{"compound": "Cu2Au8Sn intermetallic", "space_group": "Cmmm", "method": "r2SCAN meta-GGA", "unscreened plasma energy of free electrons [eV]": 5.89, "least unscreened plasma energy over polarisations [eV]": 5.39, "plasmonic quality −ε1/ε2 at 633 nm": 0.88, "sunlight absorbed by an opaque piece [%]": 27, "daylight through a 10 nm film [%]": 32, "width of hyperbolic range [eV]": 0.00}
{"compound": "TiH2Te2", "space_group": "C2/m", "method": "r²SCAN+rVV10", "unscreened plasma energy of free electrons [eV]": 2.28, "least unscreened plasma energy over polarisations [eV]": 0.11, "lowest plasmon [eV]": 16.02, "sunlight absorbed by an opaque piece [%]": 63, "daylight through a 10 nm film [%]": 60, "width of hyperbolic range [eV]": 0.13}
{"compound": "YRhIn4Ga intermetallic", "space_group": "P4/mmm", "method": "r2SCAN meta-GGA", "unscreened plasma energy of free electrons [eV]": 5.06, "least unscreened plasma energy over polarisations [eV]": 4.26, "lowest plasmon [eV]": 12.66, "plasmonic quality −ε1/ε2 at 633 nm": 0.17, "sunlight absorbed by an opaque piece [%]": 37, "daylight through a 10 nm film [%]": 18}
{"compound": "CaYMgAg", "space_group": "P4mm", "method": "r2SCAN meta-GGA", "unscreened plasma energy of free electrons [eV]": 3.83, "least unscreened plasma energy over polarisations [eV]": 3.26, "lowest plasmon [eV]": 10.62, "plasmonic quality −ε1/ε2 at 633 nm": 0.51, "sunlight absorbed by an opaque piece [%]": 37, "daylight through a 10 nm film [%]": 44}
{"compound": "La2Ni3InGe4 (lanthanum nickel indium germanide)", "space_group": "P-4m2", "method": "r2SCAN meta-GGA", "unscreened plasma energy of free electrons [eV]": 3.97, "least unscreened plasma energy over polarisations [eV]": 2.37, "lowest plasmon [eV]": 14.79, "sunlight absorbed by an opaque piece [%]": 47, "daylight through a 10 nm film [%]": 26, "width of hyperbolic range [eV]": 0.00}
{"compound": "Mg2Pd3Ag intermetallic", "space_group": "Cmmm", "method": "r2SCAN meta-GGA", "unscreened plasma energy of free electrons [eV]": 6.20, "least unscreened plasma energy over polarisations [eV]": 5.68, "plasmonic quality −ε1/ε2 at 633 nm": 0.54, "sunlight absorbed by an opaque piece [%]": 33, "daylight through a 10 nm film [%]": 32, "width of hyperbolic range [eV]": 0.00}
{"compound": "Ba2RhCu intermetallic", "space_group": "P63/mmc", "method": "r²SCAN+rVV10", "unscreened plasma energy of free electrons [eV]": 2.02, "least unscreened plasma energy over polarisations [eV]": 1.76, "lowest plasmon [eV]": 7.56, "sunlight absorbed by an opaque piece [%]": 52, "daylight through a 10 nm film [%]": 33, "width of hyperbolic range [eV]": 0.00}
{"compound": "LaIrSi2", "space_group": "R-3m", "method": "r2SCAN meta-GGA", "unscreened plasma energy of free electrons [eV]": 3.48, "least unscreened plasma energy over polarisations [eV]": 2.79, "lowest plasmon [eV]": 15.81, "sunlight absorbed by an opaque piece [%]": 49, "daylight through a 10 nm film [%]": 38, "width of hyperbolic range [eV]": 0.00}
{"compound": "In2Hf3Se6 (indium hafnium selenide)", "space_group": "C2/m", "method": "r²SCAN+rVV10", "unscreened plasma energy of free electrons [eV]": 2.95, "least unscreened plasma energy over polarisations [eV]": 1.01, "lowest plasmon [eV]": 1.23, "width of clear window above plasmon [eV]": 0.00, "sunlight absorbed by an opaque piece [%]": 64, "daylight through a 10 nm film [%]": 46}
{"compound": "BaRh2In9 intermetallic", "space_group": "P6/mmm", "method": "r2SCAN meta-GGA", "unscreened plasma energy of free electrons [eV]": 2.92, "least unscreened plasma energy over polarisations [eV]": 2.61, "lowest plasmon [eV]": 11.92, "plasmonic quality −ε1/ε2 at 633 nm": 0.25, "sunlight absorbed by an opaque piece [%]": 36, "daylight through a 10 nm film [%]": 17}
{"compound": "MgAg4Sn intermetallic", "space_group": "Cmmm", "method": "r2SCAN meta-GGA", "unscreened plasma energy of free electrons [eV]": 7.17, "least unscreened plasma energy over polarisations [eV]": 7.03, "lowest plasmon [eV]": 9.27, "plasmonic quality −ε1/ε2 at 633 nm": 0.64, "sunlight absorbed by an opaque piece [%]": 27, "daylight through a 10 nm film [%]": 23}
{"compound": "Ti2CoNi intermetallic", "space_group": "P4/mmm", "method": "r2SCAN meta-GGA", "unscreened plasma energy of free electrons [eV]": 4.24, "least unscreened plasma energy over polarisations [eV]": 2.46, "lowest plasmon [eV]": 8.29, "sunlight absorbed by an opaque piece [%]": 45, "daylight through a 10 nm film [%]": 28, "width of hyperbolic range [eV]": 0.00}
{"compound": "Hf3MoAl8", "space_group": "R3m", "method": "r2SCAN meta-GGA", "unscreened plasma energy of free electrons [eV]": 3.13, "least unscreened plasma energy over polarisations [eV]": 3.06, "lowest plasmon [eV]": 17.25, "sunlight absorbed by an opaque piece [%]": 43, "daylight through a 10 nm film [%]": 18, "width of hyperbolic range [eV]": 0.00}
{"compound": "Ti2TaW6 intermetallic", "space_group": "C2/m", "method": "r2SCAN meta-GGA", "unscreened plasma energy of free electrons [eV]": 4.68, "least unscreened plasma energy over polarisations [eV]": 4.37, "lowest plasmon [eV]": 10.36, "plasmonic quality −ε1/ε2 at 633 nm": 0.07, "sunlight absorbed by an opaque piece [%]": 36, "daylight through a 10 nm film [%]": 19}
{"compound": "MnFeGe (manganese iron germanide)", "space_group": "P-62m", "method": "r2SCAN meta-GGA", "unscreened plasma energy of free electrons [eV]": 3.20, "least unscreened plasma energy over polarisations [eV]": 2.91, "lowest plasmon [eV]": 19.90, "sunlight absorbed by an opaque piece [%]": 43, "daylight through a 10 nm film [%]": 20, "width of hyperbolic range [eV]": 0.00}
{"compound": "Ti5Si3B", "space_group": "P63/mcm", "method": "r2SCAN meta-GGA", "unscreened plasma energy of free electrons [eV]": 3.02, "least unscreened plasma energy over polarisations [eV]": 2.39, "lowest plasmon [eV]": 18.37, "sunlight absorbed by an opaque piece [%]": 47, "daylight through a 10 nm film [%]": 22, "width of hyperbolic range [eV]": 0.00}